First-principles data

We ran r²SCAN on the (10-11) face of SnVO2 (space group R-3m, #166) (top layer O, then V) and found that its workfunction is 4.73 eV.

We ran r²SCAN on the (10-10) surface of hcp Mg (space group P63/mmc) (ending in Mg over Mg) and found that its perpendicular relaxation of the outermost magnesium atoms away from the slab's central plane is -0.12 Å.